{"compound": "(010)-oriented 180° domain boundary in polar orthorhombic Hf0.750Ce0.250O2, space group Pca2_1", "system": "tetragonal distortion pattern preserved across the wall, polar layers aligned, single random configuration of 216 sites", "method": "HSE06 on r2SCAN+rVV10 geometries", "remark": "not checked against measurements; the walls aren't all flat", "wall energy [mJ/m²]": 94}
{"compound": "(010)-oriented 180° domain boundary in polar orthorhombic Hf0.250Zr0.750O2, space group Pca2_1", "system": "tetragonal distortion of opposite sign in the two domains, polar layers at the same height, Pbca locally, 1 random configuration, cell size 168 sites", "method": "HSE06 on r2SCAN+rVV10 geometries", "remark": "not checked against measurements", "wall energy [mJ/m²]": -7, "mean barrier for the wall to move one step, held flat (with oxygen staying in its cation tetrahedron) [mJ/m²]": 497}
{"compound": "180° wall between polar domains on the (31-40) plane of wurtzite CuBr", "system": "at -3% biaxial strain transverse to the polar axis, IDB* domain wall, kink-to-kink distance 3½ cells, step carried by the kinks already present", "method": "DFT-r2SCAN", "remark": "not checked against measurements; the functionals may have ended in unlike forms of the wall", "wall energy [mJ/m²]": -32}
{"compound": "(110)-oriented 180° domain boundary in polar orthorhombic Zr0.75Hf0.25O2, space group Pca2_1", "system": "with the tetragonal pattern kept and the polar layers shifted by half a cell, cations ordered with one Hf in each 12-atom cell", "method": "DFT-PBEsol", "remark": "not checked against measurements; the cell's two walls differ", "wall energy [mJ/m²]": 347.3, "barrier for the whole wall to move one step (with oxygen staying in its cation tetrahedron) [mJ/m²]": 23.0}
{"compound": "(010)-oriented 180° domain boundary in polar orthorhombic Zr0.911Si0.089O2, space group Pca2_1", "system": "tetragonal distortion of opposite sign in the two domains, polar layers at the same height, Pbca locally, 1 random configuration, cell size 168 sites", "method": "LDA on r2SCAN+rVV10 geometries", "remark": "not checked against measurements; a lower form on the path isn't counted", "wall energy [mJ/m²]": 8}
{"compound": "R3c-LiTaO3, 180° wall on (11-20)", "system": "ferroelectric Y wall, ε_11 = ε_22 = +3% (3 ∥ polar axis)", "method": "HSE06 on r2SCAN+rVV10 geometries", "remark": "not checked against measurements", "wall energy [mJ/m²]": 66.3, "barrier for the whole wall to move one step [mJ/m²]": 16.6}